DFT results

Formula	Space group	Case	Theory	Remark	Result
alpha-Al₂O₃	R-3c, rhombohedral	Si at the Al position paired with an O interstitial, charge -1, atom: O with 4 Al at 1.86 to 1.97 Å and 3 O at 2.16 to 2.28 Å, part of the defect	HSE06 ΔSCF on r2SCAN geometries	such values missed their lab check	core-level O 1s binding-energy shift (relative to the perfect crystal) -1.69 eV
non-crystalline InGaZnO₄	-	O atom (neighbours In at 2.08 Å (which has 5 O), In at 2.11 Å (5 O), In at 2.14 Å (6 O)), defect-free, quenched sample 4	LAK ΔSCF on r2SCAN geometries	not checked against measurements; a learned potential made the glass	core-level O 1s binding-energy shift (relative to its element's mean in the defect-free film) -0.60 eV
TaN(001)/amorphous Al₂O₃/TaN(001) with an excess of 4.8 O atoms nm⁻²	-	O atom (bonded to 4 Al at 1.82 to 1.96 Å; 4.3 Å into the amorphous Al2O3 from the electrode's outer plane) in a stack	LAK ΔSCF on r2SCAN geometries	atoms' shifts narrowly missed their lab check; one small model of the interface; the stack has a lower, rebuilt form; the shift's zero is unsure by a few tenths of an eV	core-level O 1s binding-energy shift (relative to the mean line 3 to 5.5 Å from the metal in the amorphous Al2O3) -0.11 eV
non-crystalline Ga₂O₃	-	O atom (neighbours Ga at 1.87 Å (which has 5 O), Ga at 1.88 Å (4 O), Ga at 1.94 Å (5 O); 2.79 Å from the defect) at an O vacancy holding one H (charge +1; as H on metal; the missing O was bonded to 3 Ga; nearest metals Ga at 1.8 Å, Ga at 2.0 Å, Ga at 2.3 Å, Ga at 3.1 Å and Ga at 3.2 Å)	HSE06 ΔSCF on r2SCAN geometries	not checked against measurements; a learned potential made the glass; without the cell's charged background, about 0.2 eV higher per unit of positive charge	core-level O 1s binding-energy shift (relative to its element's mean in the defect-free film) 0.54 eV
HfO₂/SiO₂/Si(001) stack with Al doping in the dielectric	-	O atom (bonded to 3 Hf at 2.01 to 2.16 Å; 4.6 Å into the amorphous HfO2 from the SiO2/HfO2 interface nearest the channel's upper face) in a stack	PBEsol ΔSCF on HSE06 geometries	atoms' shifts narrowly missed their lab check; one small model of the interface; a final state kept from drawing electrons into an empty level; includes this model's interface dipole	core-level O 1s binding-energy shift (relative to the mean line inside the amorphous SiO2 on the channel's upper face) -0.99 eV; initial-state part of the O 1s shift (relative to the mean line inside the amorphous SiO2 on the channel's upper face) 0.41 eV; final-state (screening) part of the O 1s shift (relative to the mean line inside the amorphous SiO2 on the channel's upper face) -1.40 eV
SiO₂/GaN system (polar GaN orientations)	-	O atom (bonded to 2 Si at 1.61 to 1.63 Å with an angle of 148°; 1.3 Å into the amorphous SiO2 from the interface at the N face (000-1) of GaN) in a stack	r2SCAN ΔSCF on HSE06 geometries	atoms' shifts narrowly missed their lab check; one small model of the interface	core-level O 1s binding-energy shift (relative to the mean line inside the amorphous SiO2) -0.28 eV
atomistic model 2 of SiO₂ on the (001) surface of silicon	-	O atom (bonded to 2 Si at 1.61 to 1.65 Å with an angle of 137°; 2.3 Å from the defect's centre; 0.3 Å into the amorphous SiO2 from the interface) at an O vacancy with added H (charge -1; 1.1 Å into the Si from the interface) in a stack	PBEsol ΔSCF on HSE06 geometries	atoms' shifts narrowly missed their lab check; one small model of the interface; the passivant doesn't stay bonded at the defect	core-level O 1s binding-energy shift (relative to the mean line inside the amorphous SiO2 without the defect) -1.21 eV; initial-state part of the O 1s shift (relative to the mean line inside the amorphous SiO2 without the defect) -0.26 eV; final-state (screening) part of the O 1s shift (relative to the mean line inside the amorphous SiO2 without the defect) -0.95 eV
amorphous SiO₂ surface with OH at an areal density of 4.1 nm⁻²	-	O atom (in a molecule with no bond to the surface; bonded to C and Si) of intact adsorbed SiPh(OMe)3, coverage 0.69 per nm²	r2SCAN ΔSCF on r2SCAN+rVV10 geometries	not checked against measurements; one small patch, and a learned potential made the glass; the surface is metastable, as it has a lower form	core-level O 1s binding-energy shift (relative to O bonded to C and Si in gaseous SiPh(OMe)3) 0.18 eV; initial-state part of the O 1s shift (relative to O bonded to C and Si in gaseous SiPh(OMe)3) 0.79 eV; final-state (screening) part of the O 1s shift (relative to O bonded to C and Si in gaseous SiPh(OMe)3) -0.61 eV